rhombohedral RbBaCl3 [R-3] by PBEsol+D3 (remark: doubtful) -> hole conductivity effective mass (directional harmonic mean) 5.127 m₀
monoclinic CCl3F3Ge [C2/m] by r2SCAN+D3(BJ) (remark: doubtful) -> hole conductivity effective mass (directional harmonic mean) 4.695 m₀
trigonal Li3YAs2 [P-3m1], on the lattice of Li3AcAs2 by PBEsol -> hole conductivity effective mass (directional harmonic mean) 0.279 m₀
monoclinic CdMnS2 [Cm], +1% biaxial strain in the (100) plane by SCAN (remark: doubtful) -> hole conductivity effective mass (directional harmonic mean) 0.646 m₀
orthorhombic HgS [Pnma] by rev-vdW-DF2 -> hole conductivity effective mass (directional harmonic mean) 0.747 m₀
ZnAl4As4S [R3m], -1.2% biaxial strain in the (0001) plane by r2SCAN -> hole conductivity effective mass (directional harmonic mean) 0.343 m₀, E_strained − E_unstrained 3.426 meV per atom, mean in-plane normal stress in the tension-positive convention -2.087 GPa
orthorhombic Cu3AgTiTe4 [I222], -2.4% biaxial strain in the (001) plane by PBEsol -> hole conductivity effective mass (directional harmonic mean) 0.756 m₀, E_strained − E_unstrained 7.130 meV per atom, mean in-plane normal stress in the tension-positive convention -1.968 GPa
trigonal Ba3OS2 [P-3m1], P3m1 order with 17% unlike pairs by r2SCAN -> hole conductivity effective mass (directional harmonic mean) 0.789 m₀, energy per atom referenced to the P-3m1-ordered phase with 33% unlike pairs -1.269 meV per atom
CdSiO3 [P21/c], -1% uniaxial strain along [010] by HSEsol (remark: doubtful) -> hole conductivity effective mass (directional harmonic mean) 5.653 m₀
cubic Ca2ZrPdO6 [Fm-3m] by r2SCAN (remark: doubtful) -> hole conductivity effective mass (directional harmonic mean) 1.935 m₀
monoclinic ordered In0.5Ga0.5P0.75As0.25 [Pm], +1.5% biaxial strain in the (001) plane by r2SCAN -> hole conductivity effective mass (directional harmonic mean) 0.163 m₀, E_strained − E_unstrained 4.598 meV per atom, mean in-plane normal stress in the tension-positive convention 2.137 GPa
CaAt2 [P-3m1], +3% biaxial strain in the (0001) plane by rev-vdW-DF2 -> hole conductivity effective mass (directional harmonic mean) 0.484 m₀, E_strained − E_unstrained 6.896 meV per atom, mean in-plane normal stress in the tension-positive convention 0.832 GPa
trigonal In2AlP2As [P3m1] by r2SCAN -> hole conductivity effective mass (directional harmonic mean) 0.214 m₀
Bi4As2Se3 [P-3m1] by r2SCAN+D4 -> hole conductivity effective mass (directional harmonic mean) 0.424 m₀
monoclinic C6H6S6 [P21/c], +1.6% uniaxial strain along [010] by r2SCAN+D4 -> hole conductivity effective mass (directional harmonic mean) 3.572 m₀
tetragonal BeMg3S4 [I-42m] by PBEsol -> hole conductivity effective mass (directional harmonic mean) 0.627 m₀, VRH shear modulus G 24.71 GPa, VRH-averaged elastic modulus E 65.96 GPa, c11 87.77 GPa, c12 55.82 GPa